Relaxed structures from a DFT study of N on O's site next to Zr on Ga's site in Ga2O3 (C2/m)

They can include metastable forms and reference structures, such as a clean host or a free molecule. Learned potentials proposed many of the starting structures, and made any amorphous part.

A periodic cell (Ga67NO101Zr), relaxed in DD-r2SCAN (26.5% exact exchange):
170
Lattice="-3.3153 -4.5262 -11.2031 -1.3831 -12.0698 5.6015 -10.7797 6.0349 -5.6015" pbc="T T T"
Ga -13.401 -1.506 -15.147
Ga -13.406 1.502 -15.146
O -12.939 -4.523 -13.398
O -12.948 -1.509 -13.388
O -12.964 1.491 -13.387
Ga -10.086 -3.016 -12.853
Ga -10.085 -0.001 -12.852
O -9.107 -4.528 -12.569
O -9.103 -1.508 -12.562
Ga -13.288 -6.03 -12.243
Ga -13.286 -3.022 -12.245
Ga -13.299 -0.012 -12.231
O -11.419 -6.031 -11.56
O -11.414 -3.02 -11.562
O -11.411 -0.015 -11.556
O -5.351 -4.531 -11.527
O -13.457 -4.524 -10.859
O -13.455 -7.539 -10.839
O -7.383 -6.04 -10.849
O -7.373 -3.016 -10.841
O -13.457 -1.515 -10.845
Ga -11.588 -10.561 -10.161
Ga -11.584 -7.54 -10.154
Ga -11.581 -4.537 -10.162
Ga -11.577 -1.536 -10.167
Ga -11.571 1.443 -10.168
Ga -5.519 -6.038 -10.145
Ga -5.515 -3.016 -10.147
O -3.613 -6.038 -9.854
O -9.688 -7.549 -9.842
O -9.683 -4.526 -9.847
O -9.682 -1.517 -9.838
O -9.669 1.507 -9.828
Ga -8.705 -9.055 -9.557
Ga -8.71 -6.039 -9.556
Ga -8.698 -3.024 -9.551
Ga -8.693 -0.014 -9.552
O -11.939 -12.065 -9.006
O -11.933 -9.055 -9.012
O -5.851 -7.548 -9.007
O -11.907 -6.036 -9.018
O -5.861 -4.532 -9.004
O -11.922 -3.03 -9.016
O -5.831 -1.501 -9.007
O -11.914 -0.038 -9.007
O -11.928 2.896 -8.945
O -8.241 -12.075 -7.797
O -8.241 -9.059 -7.798
O -8.232 -6.04 -7.802
O -8.222 -3.017 -7.796
O -8.232 -0.005 -7.793
Ga -5.387 -10.565 -7.258
Ga -11.455 -9.058 -7.261
Ga -11.457 -3.023 -7.258
Ga -5.391 -7.553 -7.248
Ga -11.492 -6.021 -7.232
Ga -5.408 -4.538 -7.247
Ga -5.371 -1.498 -7.242
Ga -11.464 -0.018 -7.245
Ga -11.459 2.975 -7.184
O -4.401 -12.071 -6.976
O -10.477 -10.568 -6.964
O -4.401 -9.058 -6.974
O -10.476 -7.549 -6.968
O -4.413 -6.042 -6.965
O -10.454 -4.518 -6.987
O -4.428 -3.034 -6.967
O -10.467 -1.516 -6.97
O -10.492 4.52 -7
O -10.464 1.48 -6.938
Ga -8.589 -7.546 -6.657
Ga -8.583 -4.528 -6.656
Ga -2.545 -3.039 -6.65
Ga -8.588 -13.581 -6.64
Ga -8.58 -10.569 -6.649
Ga -8.575 -1.513 -6.644
Ga -8.572 1.494 -6.627
O -6.714 -13.586 -5.969
O -6.71 -10.57 -5.966
O -12.799 -9.113 -5.979
O -6.721 -7.548 -5.965
N -12.835 -5.975 -5.967
O -6.726 -4.532 -5.955
O -6.706 -1.503 -5.957
O -6.709 1.51 -5.954
O -8.737 -9.072 -5.255
O -8.74 -6.032 -5.262
O -8.751 -12.076 -5.244
O -2.677 -4.55 -5.236
O -8.756 -3.007 -5.245
O -2.785 -1.603 -5.22
O -8.75 0.002 -5.242
O -8.762 3.023 -5.238
Ga -6.881 -12.07 -4.568
Ga -6.88 -9.051 -4.572
Ga -6.88 -6.036 -4.572
Ga -6.911 -3.026 -4.56
Ga -6.892 0.007 -4.56
Ga -6.889 3.023 -4.555
Zr -12.968 -7.473 -4.51
O -4.989 -12.071 -4.252
O -4.998 -9.035 -4.268
O -5.001 -15.101 -4.24
O -10.947 -7.547 -4.182
O -4.995 -6.036 -4.24
O -11.041 -4.523 -4.203
O -5.035 -3.052 -4.222
O -11.063 -1.495 -4.244
O -5.007 0.019 -4.228
O -11.072 1.516 -4.235
Ga -4.017 -13.588 -3.965
Ga -4.022 -10.548 -3.991
Ga -4.004 -7.54 -3.953
Ga -10.081 0.011 -3.955
Ga -10.003 -9.093 -3.927
Ga -9.997 -5.994 -3.929
Ga -4.006 -4.532 -3.949
Ga -10.08 -2.999 -3.946
Ga -4.103 -1.523 -3.936
O -7.222 -10.558 -3.412
O -7.251 -7.541 -3.419
O -7.265 -4.538 -3.409
O -7.225 -1.507 -3.411
O -7.241 1.516 -3.407
O -3.593 -13.606 -2.199
O -3.595 -10.497 -2.236
O -9.61 -9.063 -2.162
O -3.565 -7.524 -2.193
O -9.614 -6.027 -2.159
O -3.563 -4.521 -2.186
O -9.616 -3.006 -2.185
O -3.56 -1.513 -2.195
O -3.569 1.508 -2.184
Ga -6.795 -7.53 -1.656
Ga -6.787 -4.521 -1.652
Ga -6.76 -10.557 -1.646
Ga -6.785 -1.506 -1.646
O -5.762 -12.059 -1.36
O -5.81 -9.029 -1.37
O -5.803 -6.027 -1.368
O -5.799 -3.015 -1.367
O -11.85 -4.5 -1.329
Ga -3.843 -12.021 -1.111
Ga -3.915 -9.027 -1.04
Ga -9.972 -7.544 -1.023
Ga -3.904 -6.026 -1.037
Ga -9.961 -4.509 -1.024
Ga -3.905 -3.017 -1.034
Ga -3.9 0 -1.039
O -2.015 -8.992 -0.383
O -2.018 -6.02 -0.362
O -8.107 -7.536 -0.347
O -8.102 -4.521 -0.347
O -2.028 -3.018 -0.34
O -4.096 -10.482 0.355
O -4.067 -7.517 0.354
O -10.152 -6.039 0.365
O -4.065 -4.523 0.356
Ga -2.166 -10.521 0.949
Ga -2.182 -7.529 1.024
Ga -2.192 -4.526 1.043
O -6.389 -9.039 1.379
O -6.379 -6.033 1.369
Ga -5.389 -7.54 1.645
Ga -5.39 -10.545 1.65
O -2.502 -9.043 2.163
O -2.531 -6.031 2.186
O -2.587 -11.966 2.318
Ga -2.078 -9.049 3.929
Ga -2.058 -12.037 4.059

A periodic cell (Ga67NO101Zr, charge +2), relaxed in r2SCAN:
170
Lattice="-3.3555 -4.5596 -11.2827 -1.3864 -12.1589 5.6413 -10.8701 6.0794 -5.6413" pbc="T T T"
Ga -13.532 1.514 -15.267
O -13.023 -4.583 -13.476
O -13.058 -1.522 -13.493
O -13.048 1.525 -13.5
Ga -10.185 -3.052 -12.951
Ga -10.176 -0.022 -12.955
O -9.188 -4.57 -12.662
O -9.183 -1.539 -12.666
Ga -13.397 -6.089 -12.306
Ga -13.365 -3.053 -12.332
Ga -13.378 0.005 -12.335
O -11.497 -6.107 -11.587
O -5.388 -4.572 -11.649
O -11.512 -3.043 -11.637
O -11.511 0.006 -11.648
O -7.436 -6.089 -10.953
O -13.565 -7.608 -10.892
O -13.549 -4.589 -10.902
O -7.445 -3.056 -10.932
O -13.562 -1.52 -10.932
Ga -11.695 -10.643 -10.222
Ga -11.694 -7.6 -10.196
Ga -5.549 -6.086 -10.24
Ga -11.691 -4.557 -10.205
Ga -5.559 -3.05 -10.236
Ga -11.685 -1.519 -10.236
Ga -11.699 1.519 -10.236
O -9.767 1.526 -9.955
O -3.642 -6.09 -9.923
O -9.787 -4.524 -9.925
O -9.781 -1.512 -9.915
Ga -8.792 -9.18 -9.724
O -9.761 -7.605 -9.668
Ga -8.794 -6.029 -9.723
Ga -8.776 -3.017 -9.626
Ga -8.788 -0.004 -9.627
O -12.053 -12.161 -9.083
O -5.93 -7.606 -9.055
O -5.912 -4.575 -9.085
O -12.043 -3.034 -9.068
O -5.923 -1.532 -9.079
O -12.032 0.012 -9.081
O -11.93 3.083 -9.09
O -11.984 -9.106 -9.015
O -11.984 -6.099 -9.005
O -8.307 -12.218 -7.861
O -8.311 -9.269 -7.932
O -8.314 -5.932 -7.929
O -8.312 -2.983 -7.85
O -8.319 0.032 -7.858
Ga -5.44 -13.68 -7.296
Ga -5.42 -10.66 -7.307
Ga -5.293 -7.61 -7.329
Ga -5.45 -4.56 -7.312
Ga -11.575 -3.021 -7.296
Ga -5.474 -1.518 -7.304
Ga -11.574 0.01 -7.304
Ga -11.556 3.053 -7.29
Ga -11.621 -9.158 -7.225
Ga -11.625 -6.044 -7.218
O -10.554 4.57 -7.051
O -4.43 -12.174 -7.008
O -10.565 -10.657 -7.016
O -4.398 -9.158 -7.011
O -4.414 -6.053 -7.019
O -10.574 -4.544 -7.002
O -4.478 -3.036 -7.015
O -10.58 -1.505 -7.013
O -10.578 1.529 -7.022
Zr -8.55 -7.602 -6.846
Ga -8.66 -13.727 -6.695
Ga -8.65 -10.755 -6.683
Ga -8.664 -4.448 -6.675
Ga -2.588 -3.052 -6.711
Ga -8.677 -1.471 -6.686
Ga -8.679 1.54 -6.701
N -10.709 -7.599 -6.417
O -6.777 -13.694 -5.997
O -6.762 -10.659 -6.009
O -12.989 -9.136 -5.982
O -6.667 -7.606 -6.02
O -12.993 -6.055 -5.975
O -6.778 -4.551 -6
O -6.797 -1.507 -5.989
O -6.806 1.546 -6.017
O -8.828 -12.18 -5.283
O -8.748 -9.17 -5.287
O -8.754 -6.034 -5.278
O -2.712 -4.556 -5.28
O -8.841 -3.022 -5.268
O -2.783 -1.516 -5.283
O -8.846 0.013 -5.283
O -8.838 3.052 -5.315
O -11.002 -7.595 -4.912
Ga -6.935 -12.182 -4.587
Ga -6.883 -9.16 -4.556
Ga -13.225 -7.594 -4.641
Ga -6.959 -3.022 -4.584
Ga -6.977 0.01 -4.586
Ga -6.953 3.04 -4.605
Ga -6.892 -6.042 -4.546
O -5.04 -15.207 -4.267
O -5.034 -12.164 -4.261
O -5.001 -9.128 -4.27
O -5.012 -6.084 -4.264
O -11.156 -4.551 -4.294
O -11.167 -1.511 -4.256
O -5.076 0.012 -4.267
O -11.158 1.524 -4.254
O -5.065 -3.053 -4.246
Ga -4.054 -13.688 -3.968
Ga -4.026 -10.655 -3.973
Ga -10.095 -9.182 -4.039
Ga -4.012 -7.604 -3.98
Ga -10.096 -6.001 -4.024
Ga -4.039 -4.555 -3.984
Ga -10.179 -3.019 -3.957
Ga -4.114 -1.515 -3.977
Ga -10.168 0.003 -3.96
Ga -10.151 3.037 -3.987
O -7.272 -7.601 -3.458
O -7.296 -10.654 -3.43
O -7.303 -4.545 -3.411
O -7.309 -1.518 -3.42
O -7.323 1.53 -3.438
O -9.755 -9.071 -2.272
O -9.742 -6.099 -2.254
O -3.592 -13.677 -2.193
O -3.576 -10.639 -2.2
O -3.559 -7.602 -2.207
O -3.552 -4.552 -2.219
O -9.687 -3.05 -2.189
O -3.566 -1.529 -2.228
O -3.554 1.492 -2.223
Ga -6.839 -10.631 -1.654
Ga -6.82 -7.591 -1.668
Ga -6.84 -1.523 -1.651
Ga -6.825 -4.551 -1.643
O -5.867 -12.158 -1.372
O -5.836 -9.114 -1.386
O -5.825 -6.071 -1.388
O -11.955 -4.557 -1.374
O -5.844 -3.035 -1.29
Ga -3.98 -12.144 -1.06
Ga -3.908 -6.083 -1.068
Ga -3.908 -3.042 -1.072
Ga -3.916 -0.012 -1.068
Ga -3.927 -9.116 -1.045
Ga -10.049 -7.59 -1.044
Ga -10.058 -4.554 -1.031
O -2.04 -9.121 -0.352
O -8.176 -7.592 -0.385
O -2.034 -6.073 -0.357
O -2.028 -3.037 -0.354
O -8.157 -4.56 -0.326
O -4.079 -4.557 0.33
O -4.114 -10.631 0.37
O -4.089 -7.597 0.354
O -10.214 -6.064 0.353
Ga -2.205 -7.599 1.049
Ga -2.191 -4.567 1.046
Ga -2.225 -10.626 1.052
O -6.435 -6.121 1.344
O -6.441 -9.126 1.364
Ga -5.454 -10.642 1.658
Ga -5.424 -7.629 1.651
O -2.448 -12.191 2.193
O -2.547 -9.122 2.212
O -2.55 -6.079 2.207
Ga -2.075 -12.154 3.991

A periodic cell (Ga67NO101Zr, charge +1, net moment 1 μB), relaxed in r2SCAN:
170
Lattice="-3.3555 -4.5596 -11.2827 -1.3864 -12.1589 5.6413 -10.8701 6.0794 -5.6413" pbc="T T T"
Ga -13.525 1.517 -15.259
O -13.035 -4.573 -13.488
O -13.067 -1.519 -13.489
O -13.041 1.53 -13.491
Ga -10.184 -0.029 -12.952
Ga -10.182 -3.057 -12.947
O -9.187 -4.574 -12.657
O -9.187 -1.542 -12.657
Ga -13.409 -6.084 -12.327
Ga -13.384 -3.05 -12.335
Ga -13.383 0.01 -12.33
O -11.509 -6.097 -11.625
O -5.391 -4.568 -11.639
O -11.519 -3.04 -11.644
O -11.515 -0.005 -11.642
O -13.583 -7.603 -10.922
O -7.44 -6.085 -10.945
O -13.573 -4.566 -10.93
O -7.447 -3.051 -10.923
O -13.575 -1.518 -10.931
Ga -11.708 -10.659 -10.246
Ga -11.712 -7.6 -10.226
Ga -5.551 -6.082 -10.231
Ga -11.703 -4.543 -10.24
Ga -5.555 -3.047 -10.234
Ga -11.692 -1.51 -10.235
Ga -11.695 1.527 -10.228
O -3.646 -6.086 -9.907
O -9.797 -4.522 -9.927
O -9.783 -1.506 -9.909
O -9.776 1.529 -9.922
Ga -8.805 -9.173 -9.717
O -9.779 -7.6 -9.739
Ga -8.805 -6.028 -9.718
Ga -8.783 -3.014 -9.62
Ga -8.792 0.01 -9.616
O -12.056 -12.174 -9.08
O -12.061 -9.141 -9.095
O -12.062 -6.06 -9.091
O -5.906 -4.566 -9.078
O -12.053 -3.025 -9.079
O -5.915 -1.528 -9.075
O -12.043 0.011 -9.077
O -12.025 3.053 -9.07
O -5.93 -7.601 -9.047
O -8.286 -9.263 -7.936
O -8.288 -5.935 -7.936
O -8.316 -12.204 -7.849
O -8.318 -2.993 -7.847
O -8.312 0.023 -7.849
Ga -5.444 -13.681 -7.302
Ga -5.443 -10.653 -7.305
Ga -11.655 -9.174 -7.31
Ga -5.31 -7.601 -7.313
Ga -11.657 -6.026 -7.306
Ga -5.449 -4.551 -7.305
Ga -11.583 -3.012 -7.306
Ga -5.455 -1.517 -7.302
Ga -11.576 0.015 -7.304
Ga -11.57 3.047 -7.295
O -4.447 -12.166 -7.015
O -10.584 -10.661 -7.032
O -4.417 -9.153 -7.015
N -10.688 -7.6 -6.976
O -4.418 -6.047 -7.015
O -10.59 -4.537 -7.03
O -4.46 -3.034 -7.01
O -10.582 -1.501 -7.016
O -10.578 1.529 -7.015
O -10.57 4.565 -7.037
Zr -8.57 -7.599 -6.842
Ga -8.665 -13.717 -6.686
Ga -8.682 -10.734 -6.668
Ga -8.69 -4.464 -6.667
Ga -2.559 -3.039 -6.683
Ga -8.675 -1.48 -6.685
Ga -8.67 1.535 -6.692
O -6.778 -13.688 -5.994
O -6.782 -10.646 -6.001
O -12.946 -9.143 -5.978
O -6.658 -7.6 -5.986
O -12.95 -6.047 -5.977
O -6.787 -4.555 -6
O -6.786 -1.513 -5.994
O -6.785 1.525 -5.998
O -8.835 -12.176 -5.276
O -8.805 -9.15 -5.276
O -8.808 -6.046 -5.274
O -2.709 -4.561 -5.282
O -8.841 -3.022 -5.275
O -2.718 -1.517 -5.279
O -8.839 0.008 -5.283
O -8.835 3.041 -5.296
Ga -6.936 -12.177 -4.586
Ga -6.911 -9.153 -4.553
Ga -13.092 -7.594 -4.593
Ga -6.915 -6.049 -4.553
Ga -6.944 -3.024 -4.594
Ga -6.954 0.004 -4.59
Ga -6.951 3.032 -4.597
O -11.132 -7.592 -4.388
O -5.035 -15.204 -4.262
O -5.031 -12.164 -4.262
O -5.016 -9.132 -4.259
O -5.022 -6.077 -4.256
O -11.165 -4.553 -4.277
O -5.041 -3.042 -4.253
O -11.167 -1.514 -4.264
O -5.047 -0.002 -4.262
O -11.163 1.524 -4.255
Ga -4.044 -13.686 -3.968
Ga -4.026 -10.653 -3.972
Ga -10.167 -9.12 -3.988
Ga -4.03 -7.604 -3.981
Ga -10.169 -6.062 -3.984
Ga -4.034 -4.556 -3.981
Ga -10.182 -3.032 -3.968
Ga -4.053 -1.519 -3.982
Ga -10.171 0.001 -3.973
Ga -10.157 3.038 -3.985
O -7.292 -10.657 -3.425
O -7.285 -7.599 -3.448
O -7.292 -4.54 -3.425
O -7.301 -1.521 -3.432
O -7.309 1.517 -3.433
O -3.572 -13.678 -2.196
O -3.569 -10.643 -2.198
O -9.705 -9.106 -2.221
O -3.57 -7.603 -2.207
O -9.701 -6.077 -2.217
O -3.564 -4.558 -2.21
O -9.697 -3.042 -2.201
O -3.567 -1.528 -2.214
O -3.564 1.501 -2.211
Ga -6.829 -7.594 -1.663
Ga -6.83 -4.553 -1.654
Ga -6.836 -1.526 -1.665
Ga -6.83 -10.638 -1.649
O -5.845 -12.16 -1.369
O -5.839 -9.115 -1.382
O -5.834 -6.073 -1.382
O -11.963 -4.559 -1.376
O -5.842 -3.038 -1.31
Ga -10.054 -7.595 -1.054
Ga -3.917 -6.085 -1.063
Ga -3.912 -3.043 -1.067
Ga -3.916 -0.01 -1.062
Ga -3.948 -12.156 -1.037
Ga -3.929 -9.12 -1.045
Ga -10.057 -4.558 -1.046
O -2.043 -9.109 -0.356
O -8.171 -7.6 -0.369
O -2.039 -6.072 -0.357
O -8.159 -4.553 -0.347
O -2.034 -3.038 -0.344
O -10.229 -6.084 0.346
O -4.087 -4.556 0.337
O -4.109 -10.626 0.363
O -4.096 -7.592 0.358
Ga -2.206 -7.598 1.046
Ga -2.217 -10.631 1.054
Ga -2.198 -4.562 1.051
O -6.433 -9.129 1.375
O -6.444 -6.118 1.352
Ga -5.439 -10.645 1.663
Ga -5.428 -7.623 1.661
O -2.542 -12.161 2.21
O -2.558 -9.116 2.208
O -2.552 -6.078 2.205
Ga -2.086 -12.156 3.984

A periodic cell (Ga67NO101Zr), relaxed in r2SCAN:
170
Lattice="-3.3555 -4.5596 -11.2827 -1.3864 -12.1589 5.6413 -10.8701 6.0794 -5.6413" pbc="T T T"
Ga -13.525 -1.517 -15.253
Ga -13.53 1.513 -15.25
O -13.048 -4.557 -13.493
O -13.057 -1.52 -13.484
O -13.072 1.502 -13.481
Ga -10.181 -3.038 -12.947
Ga -10.179 -0.001 -12.946
O -9.195 -4.562 -12.66
O -9.19 -1.519 -12.653
Ga -13.407 -6.074 -12.331
Ga -13.405 -3.045 -12.333
Ga -13.417 -0.012 -12.32
O -11.522 -6.076 -11.64
O -5.408 -4.565 -11.605
O -11.517 -3.042 -11.642
O -11.514 -0.016 -11.637
O -13.573 -7.594 -10.918
O -7.455 -6.084 -10.928
O -13.576 -4.558 -10.937
O -7.445 -3.039 -10.92
O -13.575 -1.526 -10.925
Ga -11.69 -10.638 -10.231
Ga -11.687 -7.596 -10.223
Ga -5.576 -6.082 -10.215
Ga -11.684 -4.57 -10.233
Ga -5.571 -3.038 -10.217
Ga -11.68 -1.546 -10.239
Ga -11.673 1.455 -10.241
O -9.776 -7.604 -9.91
O -3.653 -6.083 -9.924
O -9.77 -4.559 -9.916
O -9.769 -1.527 -9.906
O -9.756 1.519 -9.896
Ga -8.785 -9.122 -9.622
Ga -8.791 -6.083 -9.621
Ga -8.778 -3.046 -9.616
Ga -8.772 -0.014 -9.618
O -12.052 -12.154 -9.071
O -12.046 -9.122 -9.075
O -5.917 -7.604 -9.071
O -12.019 -6.08 -9.081
O -5.927 -4.565 -9.067
O -12.035 -3.052 -9.081
O -5.897 -1.512 -9.071
O -12.027 -0.037 -9.073
O -12.038 2.918 -9.01
O -8.305 -12.165 -7.852
O -8.305 -9.127 -7.854
O -8.297 -6.085 -7.858
O -8.287 -3.039 -7.851
O -8.296 -0.004 -7.848
Ga -5.438 -10.643 -7.312
Ga -11.555 -9.123 -7.312
Ga -5.443 -7.609 -7.301
Ga -11.594 -6.066 -7.282
Ga -5.458 -4.57 -7.299
Ga -11.553 -3.046 -7.313
Ga -5.42 -1.509 -7.295
Ga -11.562 -0.018 -7.3
Ga -11.558 2.996 -7.237
O -10.582 4.553 -7.057
O -4.445 -12.161 -7.028
O -10.567 -10.645 -7.015
O -4.444 -9.125 -7.026
O -10.566 -7.603 -7.021
O -4.456 -6.086 -7.018
O -10.545 -4.553 -7.038
O -4.469 -3.056 -7.017
O -10.557 -1.527 -7.023
O -10.554 1.491 -6.991
Ga -8.664 -13.681 -6.688
Ga -8.655 -10.647 -6.699
Ga -8.665 -7.602 -6.707
Ga -8.659 -4.561 -6.704
Ga -2.57 -3.06 -6.696
Ga -8.65 -1.524 -6.693
Ga -8.647 1.506 -6.676
O -6.773 -13.686 -6.009
O -6.769 -10.648 -6.006
O -12.905 -9.177 -6.016
O -6.78 -7.603 -6.005
N -12.941 -6.024 -6.005
O -6.785 -4.565 -5.995
O -6.765 -1.514 -5.997
O -6.768 1.521 -5.994
O -8.826 -12.165 -5.285
O -8.813 -9.138 -5.296
O -8.815 -6.077 -5.303
O -2.705 -4.582 -5.275
O -8.831 -3.03 -5.285
O -2.81 -1.61 -5.258
O -8.825 0.002 -5.282
O -8.838 3.045 -5.278
Ga -6.94 -12.16 -4.6
Ga -6.939 -9.118 -4.603
Ga -6.939 -6.081 -4.604
Ga -6.97 -3.048 -4.592
Ga -6.95 0.007 -4.592
Ga -6.947 3.045 -4.587
Zr -13.075 -7.525 -4.525
O -5.045 -15.213 -4.267
O -5.033 -12.16 -4.28
O -5.042 -9.102 -4.296
O -5.039 -6.081 -4.269
O -11.154 -1.506 -4.273
O -5.051 0.019 -4.256
O -11.163 1.526 -4.264
O -11.039 -7.602 -4.213
O -11.132 -4.557 -4.232
O -5.079 -3.074 -4.25
Ga -4.053 -13.689 -3.989
Ga -4.057 -10.626 -4.015
Ga -10.086 -9.159 -3.954
Ga -4.041 -7.596 -3.98
Ga -10.079 -6.039 -3.955
Ga -4.042 -4.566 -3.975
Ga -10.163 -3.022 -3.972
Ga -4.138 -1.535 -3.963
Ga -10.164 0.01 -3.981
O -7.291 -10.637 -3.437
O -7.321 -7.597 -3.444
O -7.335 -4.572 -3.434
O -7.295 -1.518 -3.436
O -7.31 1.527 -3.432
O -3.612 -13.706 -2.213
O -3.615 -10.577 -2.25
O -9.68 -9.129 -2.178
O -3.586 -7.579 -2.209
O -9.684 -6.072 -2.174
O -3.585 -4.554 -2.202
O -9.684 -3.028 -2.2
O -3.58 -1.524 -2.211
O -3.592 1.519 -2.199
Ga -6.814 -10.636 -1.661
Ga -6.85 -7.586 -1.67
Ga -6.842 -4.554 -1.667
Ga -6.84 -1.517 -1.661
O -5.807 -12.148 -1.372
O -5.856 -9.096 -1.382
O -5.85 -6.071 -1.38
O -5.846 -3.037 -1.379
O -11.943 -4.533 -1.341
Ga -3.872 -12.113 -1.113
Ga -3.946 -9.094 -1.05
Ga -10.051 -7.6 -1.031
Ga -3.936 -6.071 -1.046
Ga -10.04 -4.542 -1.032
Ga -3.937 -3.039 -1.043
Ga -3.933 -0.001 -1.048
O -2.03 -9.06 -0.385
O -2.033 -6.065 -0.363
O -8.169 -7.592 -0.348
O -8.164 -4.554 -0.347
O -2.044 -3.04 -0.34
O -4.126 -10.564 0.356
O -4.098 -7.574 0.353
O -10.231 -6.083 0.365
O -4.096 -4.556 0.356
Ga -2.179 -10.6 0.953
Ga -2.197 -7.585 1.032
Ga -2.207 -4.559 1.051
O -6.436 -9.107 1.39
O -6.426 -6.078 1.38
Ga -5.429 -10.623 1.664
Ga -5.429 -7.596 1.659
O -2.526 -9.112 2.176
O -2.556 -6.077 2.2
O -2.611 -12.051 2.34
Ga -2.09 -9.116 3.954
Ga -2.068 -12.125 4.091
